DFT results

| formula | symmetry | theory | remark | result | measured |
|---|---|---|---|---|---|
| rhombohedral GeSi4C5 | R3m, No. 160 | PET-OMat-S (machine-learned potential) | - | Voigt–Reuss–Hill shear modulus 174.6 GPa; Hill-averaged Young's modulus 405.4 GPa; single-crystal elastic constant C11 452.9 GPa; single-crystal elastic constant C12 95.30 GPa; single-crystal elastic constant C13 48.79 GPa; single-crystal elastic constant C33 502.4 GPa | - |
| monoclinic In4Te2SeS | Cm, No. 8 | PET-OMAD-S+D3(BJ) (machine-learned potential) | - | Voigt–Reuss–Hill shear modulus 15.29 GPa; Hill-averaged Young's modulus 39.55 GPa; Poisson's ratio (Voigt–Reuss–Hill average) 0.293 | - |
| orthorhombic NbMoCo2 | Cmmm, No. 65 | PET-OMat-S (machine-learned potential) | - | Voigt–Reuss–Hill shear modulus 74.59 GPa; Hill-averaged Young's modulus 200.8 GPa; Poisson's ratio (Voigt–Reuss–Hill average) 0.346; longitudinal wave velocity of the polycrystalline aggregate 5.801 km/s; aggregate shear-wave velocity V_S 2.816 km/s; Θ_D (elastic) 395.3 K | - |
| trigonal MgZnO2 | P3m1, No. 156 | MACE-MPA-0 (machine-learned potential) | - | Voigt–Reuss–Hill shear modulus 43.37 GPa; Hill-averaged Young's modulus 116.7 GPa; total-energy difference E − E_R3m -9.99 meV atom⁻¹ | - |
| tetragonal Ru4BiP | P4mm, No. 99 | PET-OMat-S (machine-learned potential) | - | Voigt–Reuss–Hill shear modulus 36.61 GPa; Hill-averaged Young's modulus 101.4 GPa; single-crystal elastic constant C11 189.9 GPa; single-crystal elastic constant C12 124.4 GPa; single-crystal elastic constant C13 131.3 GPa; single-crystal elastic constant C33 171.0 GPa | - |
| monoclinic ScInGaN3 | C2/m, No. 12 | PET-OMat-S (machine-learned potential) | - | Voigt–Reuss–Hill shear modulus 87.72 GPa; Hill-averaged Young's modulus 225.9 GPa; maximum phonon frequency at Γ (simulation cell) 594.2 cm^-1; total energy with respect to the Imm2-ordered phase -1.031 meV atom⁻¹ | - |
| monoclinic Fe3Pd | C2/m, No. 12 | MACE-MPA-0 (machine-learned potential) | - | Voigt–Reuss–Hill shear modulus 36.00 GPa; Hill-averaged Young's modulus 99.03 GPa; Poisson's ratio (Voigt–Reuss–Hill average) 0.375; longitudinal wave velocity of the polycrystalline aggregate 4.547 km/s; aggregate shear-wave velocity V_S 2.031 km/s; Θ_D (elastic) 289.9 K | - |
| hexagonal BP | P6_3/mmc, No. 194 | DFT (LDA) | doubtful | Voigt–Reuss–Hill shear modulus 51.47 GPa; Hill-averaged Young's modulus 125.7 GPa; single-crystal elastic constant C11 428.0 GPa; single-crystal elastic constant C12 115.8 GPa; single-crystal elastic constant C13 0.70 GPa; single-crystal elastic constant C33 28.65 GPa | BP (F-43m): shear modulus 136 GPa, Young's modulus 324 GPa |
| InGaS2 | P-6m2 | r2SCAN+D3(BJ) | - | Voigt–Reuss–Hill shear modulus 19.59 GPa; Hill-averaged Young's modulus 49.34 GPa; single-crystal elastic constant C11 98.65 GPa; single-crystal elastic constant C12 30.77 GPa; single-crystal elastic constant C13 11.97 GPa | - |
| trigonal HfZrTaN3 | P-3m1, No. 164 | PET-OMat-S (machine-learned potential) | - | Voigt–Reuss–Hill shear modulus 114.8 GPa; Hill-averaged Young's modulus 301.3 GPa; single-crystal elastic constant C11 410.9 GPa; single-crystal elastic constant C12 176.1 GPa; single-crystal elastic constant C13 218.8 GPa; single-crystal elastic constant C33 365.6 GPa | - |
| MgSnSi2O7 | C2 | DFT-PBE | - | Voigt–Reuss–Hill shear modulus 68.49 GPa; Hill-averaged Young's modulus 178.0 GPa | - |
| tetragonal Ge9Si | I-4m2, No. 119 | PBE+D3(BJ) | - | Voigt–Reuss–Hill shear modulus 49.75 GPa; Hill-averaged Young's modulus 118.1 GPa; single-crystal elastic constant C11 135.9 GPa; single-crystal elastic constant C12 13.10 GPa; single-crystal elastic constant C13 38.89 GPa; single-crystal elastic constant C33 111.7 GPa | - |